Calculated properties

At the ωB97X-D3(BJ) level, gaseous BiCl3⁺ (doublet, cation of: bismuth trichloride) shows a zero-point energy of 0.088 eV.

At the ωB97X-D3(BJ) level, gaseous AlHCl⁻ (singlet, anion of: chlorohydridoaluminium) shows a zero-point energy of 0.152 eV.

According to ωB97X-D3(BJ), gaseous SiHF2I⁻ (doublet, anion of: difluoroiodosilane) has a zero-point energy of 0.373 eV, a lowest harmonic wavenumber of 108 cm-1 and a highest harmonic wavenumber of 2110 cm-1.

At the ωB97X-D3(BJ) level, gaseous Mn(MeCp)(CO) (name: carbonyl(methylcyclopentadienyl)manganese) shows a zero-point energy of 3.246 eV.

According to ωB97X-D3(BJ), gaseous SiFBr2 (name: dibromofluorosilyl radical) has a zero-point energy of 0.146 eV.

According to ωB97X-D3(BJ), gaseous NbF4⁺ (singlet, cation of: niobium tetrafluoride) has a zero-point energy of 0.268 eV, a lowest harmonic wavenumber of 196 cm-1 and a highest harmonic wavenumber of 836 cm-1.

At the ωB97X-D3(BJ) level, gaseous Si2H6 (name: disilane) shows a zero-point energy of 1.346 eV, a lowest harmonic wavenumber of 139 cm-1 and a highest harmonic wavenumber of 2251 cm-1.

According to ωB97X-D3(BJ), gaseous CF3Cl⁻ (doublet, much stretched, anion of: chlorotrifluoromethane) has a zero-point energy of 0.321 eV, a lowest harmonic wavenumber of 78 cm-1 and a highest harmonic wavenumber of 1116 cm-1.

At the ωB97X-D3(BJ) level, gaseous SeOF2 (name: difluorooxoselenium) shows a zero-point energy of 0.213 eV.

According to ωB97X-D3(BJ), gaseous CrCp⁺ (quintet, cation of: (cyclopentadienyl)chromium) has a zero-point energy of 2.259 eV.

According to ωB97X-D3(BJ), gaseous PHCl2⁻ (doublet, anion of: dichlorophosphine) has a zero-point energy of 0.258 eV.

At the ωB97X-D3(BJ) level, gaseous Mo(CF3)Cl5 (name: pentachloro(trifluoromethyl)molybdenum) shows a zero-point energy of 0.593 eV.

At the ωB97X-D3(BJ) level, gaseous Co(CO)2(NO)(N2)⁺ (doublet, cation of: dicarbonyl(dinitrogen)(nitrosyl)cobalt) shows a zero-point energy of 0.809 eV.

At the ωB97X-D3(BJ) level, gaseous SiCl3(NHMe)⁻ (doublet, anion of: trichloro(methylamino)silane) shows a zero-point energy of 1.610 eV.

At the ωB97X-D3(BJ) level, gaseous (SiF3)2O⁺ (doublet, cation of: hexafluorodisiloxane) shows a zero-point energy of 0.641 eV.

At the ωB97X-D3(BJ) level, gaseous SiCl3(acac)⁻ (doublet, anion of: (acetylacetonato)trichlorosilane) shows a zero-point energy of 3.205 eV.

According to ωB97X-D3(BJ), gaseous SnF(NH2)2⁻ (singlet, anion of: diamidofluorotin) has a zero-point energy of 1.375 eV, a lowest harmonic wavenumber of 91 cm-1 and a highest harmonic wavenumber of 3584 cm-1.

According to ωB97X-D3(BJ), gaseous SiPhF3 (name: trifluoro(phenyl)silane) has a zero-point energy of 2.771 eV.

According to ωB97X-D3(BJ), gaseous ZrH(NHMe)3 (name: hydridotris(methylamido)zirconium) has a zero-point energy of 4.546 eV.

According to ωB97X-D3(BJ), gaseous MgH(NH2) (name: amidohydridomagnesium) has a zero-point energy of 0.788 eV, a lowest harmonic wavenumber of 312 cm-1 and a highest harmonic wavenumber of 3661 cm-1.

At the ωB97X-D3(BJ) level, gaseous MoCpF2⁻ (triplet, anion of: (cyclopentadienyl)difluoromolybdenum) shows a zero-point energy of 2.346 eV.

At the ωB97X-D3(BJ) level, gaseous GaMe(NiPr2)⁺ (singlet, cation of: (diisopropylamido)(methyl)gallium) shows a zero-point energy of 6.320 eV.

According to ωB97X-D3(BJ), gaseous (CF3)2C=CH2⁺ (doublet, cation of: hexafluoroisobutene) has a zero-point energy of 1.651 eV.

According to ωB97X-D3(BJ), gaseous NbCl4⁻ (triplet, anion of: niobium tetrachloride) has a zero-point energy of 0.112 eV, a lowest harmonic wavenumber of 61 cm-1 and a highest harmonic wavenumber of 364 cm-1.